Simulation summary

formula; space group; method; reflectance (450 nm) [%]; reflectance (550 nm) [%]; reflectance (633 nm) [%]; reflectance (650 nm) [%]
magnesium iron rhodium carbide MgFeRh2C; P4/mmm, No. 123; r2SCAN; 51; 49; 50; 50